lone Ru adatom on the Cu-alloyed Ta(110) surface, with Cu in 25% of top-layer sites; transition-state theory on r2SCAN+rVV10 (remark: not checked against measurements; the added element's arrangement is assumed; the prefactor is assumed, and may be tenfold off); exchange frequency per pathway with a surface atom at 25 °C 320 s⁻¹; exchange frequency per pathway with a surface atom at 100 °C 33000 s⁻¹; exchange frequency per pathway with a surface atom at 250 °C 6.4e+06 s⁻¹; exchange frequency per pathway with a surface atom at 400 °C 1.2e+08 s⁻¹
interstitial La atom in amorphous hydrogenated silicon nitride, a-SiN:H, containing 20 at.% H, charge +1, Fermi level at the gap centre, ⟨lowest-energy site⟩ averaged over the simulation cells; HSE06 on r2SCAN geometries (remark: not checked against measurements; the glass is a bond-switching model; the guest binds to a flaw of the glass in some cells); dissolution energy with respect to a free La atom -6.94 eV
reactant complex of the gas-phase abstraction Pt(CH3)2(cod) + Cl → Pt(cyclo[CH2CH2CHCHCH2CHCHCH])(CH3)2 + HCl, doublet; cod: 1,5-cyclooctadiene; PW6B95-D3(BJ)//ωB97X-D3(BJ) (remark: not checked against measurements); H(298 K) − ΣH(free reactants, 298 K) -140.2 kJ mol⁻¹
orthorhombic Pca2₁ ZrO2, (011) epitaxial film, in-plane biaxial strain +3%; r2SCAN+rVV10 (remark: not checked against measurements); mean strain-clamped static permittivity, electronic plus ionic 29.1; out-of-plane static dielectric constant at fixed strain 30.2; tr(ε_∞)/3 5.03; ε_11^S (static, a = long axis) 22.8; clamped static relative permittivity along b 31.1; static dielectric constant along the polar c axis at fixed strain 33.3
4-atom Pd cluster on the bare α-Al2O3(0001) surface, lowest-energy isomer identified, without surface reaction; r2SCAN+rVV10 (remark: this method missed its lab check; the flat form isn't level); island binding energy per atom with respect to well-separated adatoms (> 0 if bound) 0.95 eV; E_(N−1) + E_1 − E_N (adsorbed clusters and isolated adatom) 1.74 eV; mean adsorption energy per atom relative to free atoms (positive = exothermic) 2.79 eV; fragmentation energy into adsorbed clusters of 2 and 2 atoms 2.41 eV
amorphous In-Zn-O with In:Zn = 1:1, Zn atom (bonded to 3 O; to 4 O without the defect; 3.63 Å from the defect) at an O vacancy holding one H (charge -1; as H on metal; the missing O was bonded to 2 In and 1 Zn; nearest metals In at 1.9 Å, Zn at 2.1 Å, In at 2.2 Å, In at 3.2 Å and Zn at 3.6 Å); LAK on r2SCAN geometries (remark: such values missed their lab check; a learned potential made the glass; the structure isn't a minimum in HSE06; it may ionize in a larger cell; metals trap two of the electrons, and in HSE06 such forms are almost never as stable as charge +1); zinc-67 quadrupolar coupling C_Q -24.0 MHz
TiAlN2 [I41/amd], Zn migration by the vacancy mechanism, an ordered alloy, on N's site, paired with a vacancy of N; DFT (r2SCAN) (remark: not checked against measurements; activation energies built on it missed their lab check); E_m (3D) 3.66 eV; E_saddle,max (solute hops) − E_min (solute–vacancy pair) 0.88 eV
tetragonal P42/nmc ZrO2 with La and Ta substituting 12.5% and 12.5% of the cations, respectively, zero external stress, random alloy modelled by one Zr24La4Ta4O64 SQS; DFT (r2SCAN) (remark: not checked against measurements; the tetragonal cell is distorted, and is tetragonal only on average); tr(ε_∞)/3 5.02
gaseous WClBr, name: bromochlorotungsten; ωB97X-D3(BJ) (remark: a ground state's spin is unsure); zero point energy (ZPE) 0.045 eV
gas-phase dissociative electron attachment e⁻ + MgH(vinyl) → Mg(vinyl) + H⁻; r2SCAN-D4//ωB97X-D3(BJ) (remark: not checked against measurements); reaction threshold energy from thermochemistry at 0 K 2.16 eV
(10-11)-oriented, silicon-terminated hexagonal MoSi2 with an atomic oxygen overlayer, simulation cell of 1.07 nm² in the surface plane; optB88-vdW//rev-vdW-DF2 (remark: not checked against measurements; the surface itself rearranges; may be far too high, as forms that rebuild the surface were set aside); average formation energy per adsorbed species at 23.4 per square nanometre, relative to O2 in the gas phase -3.68 eV
H2* dissociation to 2 H* on (CH3)3CN/Mo(110) at a coverage of 1.7 (CH3)3CN/nm², simulation cell of 1.75 nm² in the surface plane; rev-vdW-DF2; breaking H–H bond length in the transition state 1.07 Å; transition-state imaginary-mode wavenumber with immobile slab atoms, sign dropped 824 1/cm; net QTAIM charge on the adsorbate in the transition state -0.34 e